DFT-r2SCAN run on ZrTaNi6 (Pmma), (010) surface, no spin finished: surface formation energy = 2.60 J/m²
r2SCAN+rVV10 run on In5P3S3 (Cm) finished: magnetization M = 0.00 μB/atom